Simulation summary

We ran DFT (PBEsol) on silver aluminum sulfide (space group P3m1) (+2% uniaxial strain parallel to [1-100]) and found that its ε(0) is 20.5.
We ran DFT (PBEsol) on Sc3InN4 (space group R-3m) and found that its ε(0) is 47.3.
We ran DFT (PBE) on tungsten dinitride (space group P63/mmc) (+2.4% uniaxial deformation along [0001], cell otherwise fixed) and found that its ε(0) is 14.5.
When Al3As2Sb (space group Imm2) (+1.6% uniaxial strain parallel to [100]) is calculated with DFT (PBEsol) (remark: doubtful), the ε(0) is 12.5.
Experimentally, unstrained ZnSe (cubic, F-43m) has a static permittivity of 9.12 (single crystal, 298 K, constant stress). We ran DFT (PBEsol) on wurtzite ZnSe (space group P63mc) (-0.75% biaxial strain in the (0001) plane) (remark: doubtful) and found that its ε(0) is 9.9.
We ran DFT (PBEsol) on In2Al3P5 (space group Imm2) (under biaxial strain of +2% in the (100) plane) (remark: doubtful) and found that its ε(0) is 12.1.
When Sr2PtTeO6 (space group C2/m) is calculated with DFT (PBEsol), the ε(0) is 12.7.
We ran DFT (PBEsol) on CdZnS2 (space group P3m1) (+1% uniaxial strain along [0001]) (remark: doubtful) and found that its ε(0) is 9.5.
When lithium aluminum hydride (space group P-43m) is calculated with DFT (PBEsol), the ε(0) is 12.7.
We ran DFT (PBE) on Ga2AlPAs2 (space group Imm2) (under biaxial strain of -1% in the (001) plane) (remark: doubtful) and found that its ε(0) is 13.5.
We ran DFT (PBE) on LiC (space group Immm) (under biaxial strain of -0.75% in the (100) plane) and found that its ε(0) is 6.3.
We ran DFT (PBEsol) on TiSi3O8 (space group C2/m) (fixed GeSi3O8 cell) and found that its ε(0) is 23.1.
We ran DFT (PBE) on cotunnite-type strontium hydride (space group Pnma) (under biaxial strain of -3.6% in the (001) plane) and found that its ε(0) is 9.8.
We ran DFT (PBEsol) on MgZn3S4 (space group P3m1) (-2.4% uniaxial strain parallel to [0001]) and found that its ε(0) is 8.3.
When K4ZnP2 (space group R-3m) (+3% biaxial strain in the (0001) plane) is calculated with DFT (PBEsol) (remark: doubtful), the ε(0) is 9.3.
When Mg3CdS4 (space group P-43m) ((111) biaxial strain, ε∥ = -4.5%, ε⊥ = 0) is calculated with DFT (PBEsol), the ε(0) is 6.7.
When ScNbN2O (space group Cmmm) (+1% uniaxial strain parallel to [010]) is calculated with DFT (PBE), the ε(0) is 31.9.
When LiTaO3 (R3c) is measured, the static permittivity is 45 (single crystal). We ran DFT (PBE) on lithium tantalate (space group Cmcm) and found that its ε(0) is 9.1.
We ran DFT (PBEsol) on K2PdC2 (space group P-3m1) and found that its ε(0) is 11.0.
We ran DFT (PBE) on Sn2GeSiO8 (space group Cmm2) (remark: doubtful) and found that its ε(0) is 16.3.
When vacancy-ordered double perovskite cesium hexachlorostannate (space group Fm-3m) (fixed Tl2SnCl6 cell) is calculated with DFT (PBE), the ε(0) is 5.5.
When Mg2ZnO3 (space group Pmmm) is calculated with DFT (PBEsol), the ε(0) is 13.8.
Measurements on unstrained SiC (4H, P63mc) find a static permittivity of 9.66 (300 K). We ran DFT (PBEsol) on 4H-silicon carbide (space group P63mc) (under biaxial strain of -0.8% in the (0001) plane) and found that its ε(0) is 10.5.
Experimentally, unstrained TiO2 (rutile, P42/mnm) has a static permittivity of 100 (ceramic). We ran DFT (r2SCAN) on titanium dioxide (space group Pnma) (under +0.75% shear between [100] and [010]) and found that its ε(0) is 12.6.
In the lab, SnO2 (cassiterite, P42/mnm) shows a static permittivity of 13 (natural mineral, dielectric-liquid separation method). When tin dioxide (space group P3221) is calculated with DFT (PBEsol), the ε(0) is 8.5.
When lanthanum oxytelluride (space group I4/mmm) is calculated with DFT (PBE) (remark: doubtful), the ε(0) is 25.9.
As measured, MgTiO3 (R-3) has a static permittivity of 16. We ran DFT (PBE) on magnesium titanate (space group R3m) and found that its ε(0) is 61.4.
We ran DFT (PBE) on hexagonal delafossite YCuO2 and found that its ε(0) is 11.3.
We ran DFT (PBE) on AlBN2 (space group Cm) (under biaxial strain of -0.5% in the (001) plane) and found that its ε(0) is 10.7.
Experimentally, MgTe (β, wurtzite, P63mc) has a static permittivity of 6.1. We ran DFT (r2SCAN) on B8 magnesium telluride and found that its ε(0) is 18.4.
Experimentally, unstrained Si3N4 (phase not stated) has a static permittivity of 7.5 (300 K). We ran DFT (PBE) on gamma-Si3N4 (space group Fd-3m) (+1% biaxial strain in the (001) plane, other dimensions held) and found that its ε(0) is 13.2.
We ran DFT (PBEsol) on BSbO4 (space group I41/amd) and found that its ε(0) is 12.1.